DFT results

According to hybrid DFT (HSE06), BrCdCl₂Rb in P4/mmm, No. 123 ([001] axis strained uniaxially by -1%) has a calculated E_gap of 2.60 eV. At the PET-OMAD-S (machine-learned potential) level, Si₄TaTiW₂ in Pmm2, No. 25 shows an incompressibility of 193 GPa. At the rSCAN level, Al₅IrNi₃Pt in P4mm, No. 99 (remark: doubtful: it includes the strain energy of another functional's geometry) shows an E_f of -0.81 eV atom⁻¹. At the PET-OMat-S (machine-learned potential) level, RbSe₂Yb in P6₃/mmc, No. 194 shows an average volume per atom of 30.2 A^3/atom.